According to DFT (r2SCAN), Zr₂ZnGa₂ (#12) has an interband ε2 (0.5 eV) of 69, an interband ε2 (0.75 eV) of 35, an interband ε2 (1 eV) of 29, an interband ε2 (1.25 eV) of 22, an interband ε2 (1.5 eV) of 19 and an interband ε2 (2 eV) of 19.

At the DFT (r2SCAN) level, Nb₁₂RhAu₃ (#47) shows a mean Bader charge (Nb) of 0.59 e, a mean Bader charge (Rh) of -1.72 e and a mean Bader charge (Au) of -1.80 e.

At the DFT (r2SCAN) level, Li₆GeO₄Br₂ (#216) shows a field gradient Vzz (Li) of -0.44 ×10²¹ V/m², a field gradient's asymmetry (Li) of 0.17, a quadrupole coupling size (Li) of 0.426 MHz, a highest NQR line (Li) of 0.214 MHz, a field gradient Vzz (Ge) of 0.00 ×10²¹ V/m² and a field gradient Vzz (O) of 9.46 ×10²¹ V/m².

At the DFT (r2SCAN) level, AgMnSnS4 (Imma) shows a mean Bader basin volume (Ag) of 21.6 Å³, a mean Bader basin volume (Mn) of 10.6 Å³, a mean Bader basin volume (Sn) of 14.8 Å³ and a mean Bader basin volume (S) of 25.0 Å³.

At the DFT (r2SCAN) level, W₂Ni₈Pt (#12) shows a shear modulus of 102 GPa, a Young's modulus of 269 GPa, a Poisson ratio of 0.32, a density of 13.2 g/cm³, a hydrostatic bulk modulus of 248 GPa and a universal anisotropy index of 1.2.

According to r2SCAN+rVV10, BaAs₂Te₄ (#43) has a nearest neighbours (As–Te) of 2.59 Å and a nearest neighbours (Ba–Te) of 3.51 Å.

At the DFT (r2SCAN) level, Ti₆MoFe₅ (#71) shows a mean Bader basin volume (Ti) of 10.1 Å³, a mean Bader basin volume (Mo) of 19.7 Å³ and a mean Bader basin volume (Fe) of 16.8 Å³.

According to r2SCAN+rVV10, TeSO₄ (#15) has a mean electron effective mass of 2.10 m_e.

According to DFT (r2SCAN), Y4PdIn12 (Im-3m) has a mean Bader basin volume (Y) of 17.9 Å³, a mean Bader basin volume (Pd) of 21.6 Å³ and a mean Bader basin volume (In) of 26.4 Å³.

According to r2SCAN+rVV10, BaRhAs (#198) has an interband ε2 (3 eV) of 8.2 and an interband ε2 (5 eV) of 6.0.

According to r2SCAN+U, Ni3Sn(PO4)4 (Pm) has an elastic constant (C46) of 2.2 GPa.

According to DFT (r2SCAN), MnAu2Zn2 (C2/m) has a net magnetic moment of 0.00 μB/atom.